Computed values

IrLi₄O₅ (P-1)
functional: DFT (r2SCAN)
electron effective mass: 14.00 m_e

BKO₈P₂Zn (C2/c)
functional: DFT (r2SCAN)
electron effective mass: 0.61 m_e

Cs₃Nb₂O₈Pu (P-3m1)
functional: DFT (r2SCAN)
electron effective mass: 9.80 m_e

InGeSe3 (P-31m)
functional: r²SCAN+rVV10
electron effective mass: 0.14 m_e